amorphous Ga-Zn oxide (Ga:Zn = 2:1), Zn atom (bonded to 4 O; 3.93 Å from the defect) at an O vacancy holding two H (charge +2; as one H on metal and a hydroxyl; the missing O was bonded to 2 Ga and 2 Zn; nearest metals Ga at 1.7 Å, Ga at 2.3 Å, Zn at 2.4 Å, Zn at 2.5 Å and Ga at 3.5 Å); r2SCAN (remark: not checked against measurements; a learned potential made the glass; without the cell's charged background, about 0.2 eV higher per unit of positive charge; with the core hole its sign may differ); initial-state Zn 1s binding-energy shift (relative to its element's mean in the defect-free film) -0.27 eV; initial-state Zn 1s binding-energy shift (relative to the same atom without the defect) -0.01 eV
pristine bixbyite In2O3(111), etch step CCl4(g) → CCl3 (near the surface, with no covalent bond to it) + Cl (on 2 In), where the CCl3 is held as a cation (CCl4 breaking its C-Cl bond), in-plane cell area of 1.78 nm²; r2SCAN+rVV10 (remark: charges from the smooth valence density); total Bader charge of the atoms that came from the gas (at the transition state) -0.02 e; total Bader charge of the atoms that came from the gas (with the products adsorbed) -0.11 e
encounter complex for gas-phase conversion of AlH(C2H5)2 and BH3 into AlH2(C2H5) and BH2CH2CH3 by ligand exchange, spin multiplicity 1; ωB97X-D3(BJ); entropy at 298 K and 1 bar relative to the separated reactants -157.2 J/(mol K); Al-B distance (additional bond between the two reactants) 2.18 Å; Al-B Mayer bond order (additional bond between the two reactants) 0.38; H-B distance (additional bond between the two reactants) 1.28 Å; H-B Mayer bond order (additional bond between the two reactants) 0.54; total Hirshfeld charge on the first reactant's atoms 0.22 e
free-standing ZrO2 slab (parent phase: monoclinic P21/c, orientation: (-111), cation layers: 6), clean surfaces, 1 substitutional Sn for Zr in a 44 Å² lateral cell, dopants at the film centre; PBEsol on r2SCAN+rVV10 geometries (remark: not checked against measurements); solution energy (taking up rutile SnO2 and giving off monoclinic ZrO2) 0.491 eV per Sn; magnitude of the change on doping in the vacuum-level step 0.00 eV
bare Co(0001), C atom (bonded to H and 2 C; one of 2 alike) of intact adsorbed CoCp2, coverage 1.19 per nm²; r2SCAN on r2SCAN+rVV10 geometries (remark: partly dissociated, with a bond stretched by over 18%; at best metastable, as a reacted form is lower); Bader charge of C (ground state) -0.08 e; Bader charge of C (with the core hole, counting its charge) -1.25 e; adsorbate's gain of Bader electrons with the core hole (which overstates the charge transfer) 0.80
Si–O scission in Si(OH)3-OH by HF2⁻(aq), 2 additional explicit water molecules, 1 M etchant, associative mechanism; ωB97M-V/SMD//B3LYP-D4 (remark: this method missed its lab check); electronic energy of the reactant complex relative to the separated reactants -52.1 kJ/mol; electronic energy of the first transition state relative to the separated reactants (Si-F forms) -16.4 kJ/mol; electronic energy of the intermediate relative to the separated reactants (adduct) -38.1 kJ/mol; electronic energy of the second transition state relative to the separated reactants (Si-O breaks and H transfer) -30.6 kJ/mol; electronic energy of the product complex relative to the separated reactants -68.4 kJ/mol
silicon substituted on an Mo site at the coincidence interface of tetragonal MoSi2(110) with O-terminated low (α) quartz SiO2(0001), on the most compressed Mo site, 1 antisite/1.59 nm², 9:7 surface cells, twisted by 19°, SiO2 strained by 4.4% and 4% in plane; r2SCAN (remark: not checked against measurements; an idealized interface, with no sites tried inside the SiO2; the partner has distorted); segregation energy from a substitutional site in bulk MoSi2 (negative if bound) -2.51 eV
fluorinated wurtzite ZnO(0001) at a bridging F density of 5.6 per square nanometre, etch step *ZnF2 + HF(g) → *ZnF2-F + H (on 1 O), where F is shared with Zn and Zn (HF splitting its H-F bond), in-plane cell area of 1.08 nm²; HSE06-D3(BJ)//r2SCAN+rVV10 (remark: not checked against measurements; the polar slab has an unscreened field); adsorption energy before reaction (negative if bound) -0.95 eV; reaction energy (from the separated reactants to the product) -0.82 eV
cubic rocksalt (B1) AlN with lithium and tantalum substituting 4.17% and 4.17% of the cations, respectively, relaxed lattice parameters and positions (zero stress), one Al44Li2Ta2N48 SQS, no configurational averaging; r2SCAN+rVV10 (remark: this method missed its lab check); energy relative to the wurtzite phase 239.8 meV per formula unit
a-InGaZnO (In:Ga:Zn = 2:1:3), O atom (bonded to 1 In and 3 Zn; 3.30 Å from the defect) at an O vacancy (charge 0; the missing O was bonded to 3 In and 1 Zn; nearest metals Zn at 1.9 Å, In at 1.9 Å, In at 2.1 Å, In at 2.3 Å and Ga at 3.3 Å); HSE06 on r2SCAN geometries (remark: such values missed their lab check; a learned potential made the glass); quadrupole coupling C_Q of ¹⁷O -1.18 MHz
gas-phase dissociative ionization e⁻ + InH2(SMe) → InH2 + SMe⁺ (rearranged) + 2 e⁻; CCSD(T)//ωB97X-D3(BJ) (remark: not checked against measurements); thermochemical threshold energy at 0 K 11.01 eV
bimolecular gas-phase exchange TiH2F2 + SiH4 → TiH3F + SiH3F; transition-state theory with Eckart tunneling on CCSD(T)//ωB97X-D3(BJ) (remark: not checked against measurements; its basis overbinds saddles with such heavy atoms, so the barrier is probably too low); log10 of the rate constant in cm³ molecule⁻¹ s⁻¹ (100 °C, high-pressure limit) -24.4; log10 of the rate constant in cm³ molecule⁻¹ s⁻¹ (200 °C, high-pressure limit) -21.6; log10 of the rate constant in cm³ molecule⁻¹ s⁻¹ (300 °C, high-pressure limit) -20.0; log10 of the rate constant in cm³ molecule⁻¹ s⁻¹ (400 °C, high-pressure limit) -18.8
a-InGaZnO (In:Ga:Zn = 1:1:4), In atom (with a share of the trapped electrons; neighbours O at 2.14, 2.22, 2.23 and 2.26 Å; nearest metal Zn at 2.63 Å; 4.28 Å from the defect) at interstitial H (charge -1; as a hydroxyl; nearest metals Zn at 2.3 Å, Zn at 2.7 Å, Zn at 2.7 Å, Ga at 2.8 Å and In at 2.8 Å); HSE06 on r2SCAN geometries (remark: such values missed their lab check, which had only other elements; a learned potential made the glass; metals trap two of the electrons, and in HSE06 such forms are almost never as stable as charge +1; includes a lasting rearrangement of the glass); quadrupole coupling C_Q of ¹¹⁵In -280 MHz; field-gradient asymmetry η 0.44
α-cristobalite SiO2(101) with a single-silanol density of 4.9 nm⁻², band of the O-H stretch of hydrogen-bonded OH bonded to Si (the higher in wavenumber of 2 such; one mode per cell) at the reacting site after the step Sn-O-H* + HfCl4 → Sn-O-HfCl3* + HCl (earlier: SnCl4 binds at O-H and loses Cl as HCl, then H2O replaces the grafted group's Cl with OH, releasing HCl (three times)), simulation cell of 1.6 nm²; rev-vdW-DF2 (remark: the product may have lower forms); mean length of the stretching bonds 0.980 Å
interstitial carbon near the 4H-SiC(1-100)/SiO2 interface, d = 0.6 Å into a-SiO2 (interface 2), coordination 1 O + 1 Si for charge +2 and 3 Si for charge -2; HSE06 (remark: one site in one model; this method missed its lab check); transition level above valence band of 4H-SiC (+1/0) 0.73 eV; transition level below conduction band of 4H-SiC (+1/0) 2.41 eV; transition level above valence band of amorphous SiO2 (+1/0) 3.21 eV; transition level below conduction band of amorphous SiO2 (+1/0) 4.26 eV
Cu(acac)2 adsorbed on Al-terminated θ-CuAl2(001) precovered with 3.8 CH3 per nm², 1.83 nm² cell, acac: acetylacetonate; rev-vdW-DF2 (remark: this method missed its lab check on clean surfaces; the surface itself rearranges; an adsorbed state may be short-lived; it may split as it lands; the search may have missed a lower arrangement of the layer; the clean surface was searched harder than the layer); change in adsorption energy from the clean surface (positive if weaker) 0.13 eV
amorphous Ga-Zn-O with Ga:Zn = 5:1, O atom (bonded to 3 Ga; 3.07 Å from the defect) at an O vacancy (charge 0; the missing O was bonded to 2 Ga and 1 Zn; nearest metals Ga at 1.6 Å, Ga at 1.7 Å, Zn at 2.6 Å, Ga at 3.0 Å and Ga at 3.3 Å); LAK on r2SCAN geometries (remark: such values missed their lab check; a learned potential made the glass); quadrupole coupling C_Q of ¹⁷O 4.24 MHz
Ge(110) surface with each topmost Ge atom bonded to one H atom, etch step (*Ge)(*GeH)2Ge(OCH3) + HCl(g) → (*Ge)(*GeH)GeCl(OCH3) + *GeH2 (HCl breaking the Ge-Ge chain bond), in-plane cell area of 1.36 nm²; transition-state theory on HSE06-D3(BJ)//r2SCAN+rVV10 (remark: r2SCAN+rVV10 missed its lab check on barriers); log10 of the rate of crossing the barrier in s⁻¹ (from the gas at 1 Torr, per free site, 25 °C) -23.8; log10 of the rate of crossing the barrier in s⁻¹ (from the gas at 1 Torr, per free site, 250 °C) -12.3; log10 of the rate of crossing the barrier in s⁻¹ (from the gas at 1 Torr, per free site, 600 °C) -6.0; log10 of the rate constant of crossing the barrier in s⁻¹ (from the adsorbed state, 25 °C) -19.6; log10 of the rate constant of crossing the barrier in s⁻¹ (from the adsorbed state, 250 °C) -5.7; log10 of the rate constant of crossing the barrier in s⁻¹ (from the adsorbed state, 600 °C) 1.8
originally bare (010) face of alpha-MoO3 after uptake of 7.0 HCl molecules per square nanometer, removal of one surface atom as H2O(g), cell area 1.29 nm²; r2SCAN+rVV10 (remark: not checked against measurements; a rebuilt layer, which a real surface needn't reach; an upper bound; the slab may be too thin); removal energy (at the easiest site found, with any ligands taken from the surface) 0.97 eV
titanium in P63/mmc, phosphorus at an interstitial site, most favorable site, P 6-fold coordinated to Ti, μ_P referenced to PH3 consumed and H2 formed; RPBE on rescaled r2SCAN geometries (remark: not checked against measurements); solution energy (without zero-point energy) -0.82 eV; solution energy (with zero-point energy from r2SCAN) -0.98 eV
amorphous In-Ga-Zn oxide (In:Ga:Zn = 1:2:1), Zn atom (bonded to 4 O and 1 H; to 6 O without the defect; 1.79 Å from the defect) at an O vacancy with one H 3.3 Å away (charge -1; as H on metal; the missing O was bonded to 2 Ga and 1 Zn; the metals nearest to the vacant site are In at 1.5 Å, Ga at 1.8 Å, Zn at 2.1 Å, In at 3.2 Å and Ga at 3.3 Å); r2SCAN (remark: such values missed their lab check; a learned potential made the glass; metals trap two of the electrons, and in HSE06 such forms are almost never as stable as charge +1); quadrupole coupling C_Q of ⁶⁷Zn 13.5 MHz; field-gradient asymmetry η 0.60
first transition state in the aqueous oxidation of the Si-Si bond of SiF3-Si(SiH3)(GeH3)2 (a cluster model of SiGe) by peracetic acid, 3 further explicit waters, etchant at 1 mol/L, multistep oxidation; at this point: Si-O forms and H transfer; B3LYP-D4/C-PCM; Si-Si distance (bond to the leaving group) 2.331 Å; magnitude of the imaginary frequency 255 cm-1; Si-O distance (forming bond) 2.104 Å; angle between the forming bond and the bond to the leaving group 90 degrees
hafnium(III) nitride in Fm-3m, randomly distributed substitutional Ru on Hf sites, 24% of Hf sites, equivalent to 12.0 per 100 total lattice sites; PBEsol (remark: not fully relaxed); typical distance from Ru to the nearest Ru 3.25 Å; typical distance from Ru to the nearest Hf 2.85 Å; typical distance from Ru to the nearest N 2.07 Å; typical distance from Hf to the nearest Hf 3.07 Å; typical distance from Hf to the nearest N 2.16 Å; typical distance from N to the nearest N 2.97 Å
wet-chemical Si-H bond oxidation by aqueous H2O2 in a Si(SiH3)3-H cluster representing silicon, etchant 1 mol dm⁻³, 1 additional explicit solvent water, stepwise oxidation; DLPNO-CCSD(T)/CBS//B3LYP-D4 plus ωB97M-V/SMD solvation (remark: this method missed its lab check); Gibbs energy of the reactant complex relative to the separated reactants (25 °C) 30.8 kJ/mol; Gibbs energy of the first transition state relative to the separated reactants (Si-O forms, 25 °C) 154.9 kJ/mol; Gibbs energy of the intermediate relative to the separated reactants (adduct, 25 °C) 151.5 kJ/mol; Gibbs energy of the second transition state relative to the separated reactants (H-O forms, Si-H breaks and O-O breaks, 25 °C) 165.5 kJ/mol; Gibbs energy of the product complex relative to the separated reactants (25 °C) -386.6 kJ/mol